* HfMo7 (space group Im-3m): DFT-r2SCAN mean net atomic charge of Hf from Bader analysis 1.16 e, mean net atomic charge of Mo from Bader analysis -0.17 e
* Bi2Se2ICl (space group P3m1, no. 156): r2SCAN+rVV10 shifted to the HSE06 gap ordinary refractive index at 589 nm 3.56, refractive index along the c axis at 589 nm 3.15
* K3MnCl6 (space group P2_1/c, no. 14): r2SCAN+U+rVV10 net spin moment 0.40 μ_B/atom
* Sc4CoPt2Zn (space group R-3m, no. 166): DFT-r2SCAN volume 17.4 A^3/atom
* Mg6Rh5 (space group Immm): DFT-r2SCAN unscreened Drude ħω_p 4.64 eV, minimum Drude plasma frequency over polarization directions 3.94 eV, lowest plasmon frequency 6.98 eV, localised surface plasmon Q factor (−ε1/ε2) for 633 nm light 0.44, solar energy absorption of an opaque layer 37 %, T_vis of a 10 nm film 32 %
* Ba6AuP3 (space group P2_1/m, no. 11): r2SCAN+rVV10 shifted to the HSE06 gap calculated absorption threshold measured from the band-gap energy 0.09 eV, direct absorption onset at α = 10 μm⁻¹ 0.54 eV, direct optical absorption coefficient α at λ = 589 nm 23 per μm, ideal solar cell efficiency for a 0.5 μm thick absorber with direct absorption only 1.9 %
* Ba2RhPt3Ge4 (space group P-4m2, no. 115): DFT-r2SCAN CIELAB lightness L* 77, CIELAB a* 5, CIELAB b* 9, chroma (C*ab) 10
* NbTe4 (space group P4/mcc): r2SCAN+rVV10 (remark: metallic, and in good metals electrons carry most of the heat) K/μ 1.71, longitudinal acoustic velocity 3.34 km s⁻¹, sound velocity vT (shear mode) 1.91 km s⁻¹, mean acoustic wave velocity 2.13 km s⁻¹, Debye characteristic temperature 205 K, κ_min 0.42 W m⁻¹ K⁻¹
* CsW2O6 (space group I4_1/amd, no. 141): r2SCAN+U shortest W–O distance 1.93 Å, shortest Cs–O distance 3.25 Å
* SrCu2SiP (space group I4mm, no. 107): DFT-r2SCAN real permittivity ε′ at 633 nm 4.6, ε2 at 633 nm 15
* CaMgIr (space group P-62m, no. 189): DFT-r2SCAN principal EFG component Vzz at the Ca site 0.88 ×10²¹ V/m², asymmetry parameter of the electric field gradient at Ca 0.49, absolute value of the nuclear quadrupole coupling constant of calcium 0.869 MHz, highest nuclear quadrupole resonance frequency of calcium 0.182 MHz, principal EFG component Vzz at the Mg site -0.85 ×10²¹ V/m², asymmetry parameter of the electric field gradient at Mg 0.30
* NaNpCl4 (space group Imma, no. 74): r2SCAN+rVV10 convex hull distance ΔE_hull 122 meV atom⁻¹, E_coh per atom 4.17 eV per atom, mass per unit volume 3.63 g cm⁻³, DFT+SOC formation energy -2.242 eV per atom
* CaU(PO4)2 (space group Pnma, no. 62): DFT-HSE06 calculated bandgap energy 3.24 eV
* KTcF8 (space group P4/nmm, no. 129): DFT-r2SCAN calculated Eg^dir 1.23 eV
* La5AgBi3 (space group P6_3/mcm, no. 193): r2SCAN+rVV10 spontaneous magnetization 0.068 T, Fermi-level spin polarization -5 %
* Co2RhSi2 (space group P4/mbm, no. 127): DFT-r2SCAN (remark: metallic, and in good metals electrons carry most of the heat) K/μ 2.25, longitudinal acoustic velocity 6.84 km s⁻¹, sound velocity vT (shear mode) 3.61 km s⁻¹, mean acoustic wave velocity 4.04 km s⁻¹, Debye characteristic temperature 535 K, κ_min 1.6 W m⁻¹ K⁻¹
* TaNb3W2Mo6 (space group Immm): DFT-r2SCAN DOS(EF) 0.45 per eV per atom
* Sr3MgSi2O8 (space group P-3m1, no. 164): DFT-r2SCAN stiffness matrix element C11 202 GPa, stiffness matrix element C12 71.7 GPa, stiffness matrix element C13 41.7 GPa, stiffness matrix element C33 288 GPa, stiffness matrix element C44 58.4 GPa, stiffness matrix element C14 -2.3 GPa
* Mg2HfTi (space group R3m, no. 160): DFT-r2SCAN DOS(EF) 0.49 per eV per atom
* Mg2Rh12B7 (space group P-6, no. 174): DFT-r2SCAN avg. Bader vol. (Mg) 5.6 Å^3, avg. Bader vol. (Rh) 15.4 Å^3, avg. Bader vol. (B) 7.4 Å^3
* Ba3CePu2O9 (space group P-3m1, no. 164): DFT-r2SCAN density-of-states mass of conduction electrons 37 m_0, conduction-band effective DOS at room temperature 5.8e+21 per cm³, energy difference from the first conduction band to the next with the same spin 0.24 eV, DOS effective mass m*_DOS (holes) 33 m_0, valence-band effective DOS at room temperature 4.8e+21 per cm³, VB1–VB2 splitting in the spin channel of the VBM 0.26 eV
* Na2MnGeF6 (space group R3, no. 146): r2SCAN+U stiffness matrix element C11 85.4 GPa, stiffness matrix element C12 51.4 GPa, stiffness matrix element C13 41.6 GPa, stiffness matrix element C33 48.6 GPa, stiffness matrix element C44 17.5 GPa, stiffness matrix element C14 -7.1 GPa
* Sr2GaRuO6 (space group C2/m, no. 12): DFT-r2SCAN me* 1.60 m_0
* C17H7BrMnNO4 (space group P-1): r2SCAN+rVV10 mean net atomic charge of N from Bader analysis -1.32 e, mean net atomic charge of H from Bader analysis 0.07 e, mean net atomic charge of Mn from Bader analysis 1.15 e, mean net atomic charge of C from Bader analysis 0.27 e, mean net atomic charge of O from Bader analysis -1.21 e, mean net atomic charge of Br from Bader analysis -0.08 e
* SrPtIn (space group P-62m): DFT-r2SCAN ratio of absorption cross-section to particle volume for a small sphere suspended in water at wavelengths of 400 to 700 nm 23 μm²/μm³, ratio of absorption cross-section to particle volume for a small sphere suspended in water at wavelengths of 700 to 1350 nm 6.7 μm²/μm³
* Cr2FeRhN (space group Pmm2): DFT-r2SCAN electron occupation of the 3d subshell per chromium atom 4.8, occupied Cr 3d band centre relative to EF -2.24 eV, electron occupation of the 3d subshell per iron atom 6.4, occupied Fe 3d band centre relative to EF -3.66 eV, electron occupation of the 4d subshell per rhodium atom 8.4, occupied Rh 4d band centre relative to EF -2.47 eV
* Ca3La2Si4 (space group Pnma, no. 62): DFT-r2SCAN Si–Si nearest-neighbor distance 2.43 Å, shortest Ca–Si distance 2.99 Å, shortest La–Si distance 3.17 Å
* Ca2SnO4 (space group Cmce): DFT-r2SCAN a-axis hole effective mass 2.5 m_0, c-axis hole effective mass 3.7 m_0, hole eff. mass (b direction) 9.9 m_0
* Ca2CuRh3O8 (space group Cm): DFT-HSE06 size of the largest magnetic moment inside any copper atomic sphere 0.66 μB, size of the largest magnetic moment inside any rhodium atomic sphere 0.48 μB, size of the largest magnetic moment inside any oxygen atomic sphere 0.12 μB
* Ag2ReCl6 (space group R-3, no. 148): r2SCAN+rVV10 bulk modulus K 28 GPa
* C5H12CdCl3N (space group Cc, no. 9): r2SCAN+rVV10 avg. Bader vol. (N) 12.0 Å^3, avg. Bader vol. (H) 5.6 Å^3, avg. Bader vol. (Cd) 15.8 Å^3, avg. Bader vol. (C) 8.4 Å^3, avg. Bader vol. (Cl) 30.5 Å^3
* SrCa2Au6 (space group Immm, no. 71): DFT-HSE06 calculated bandgap energy 0.00 eV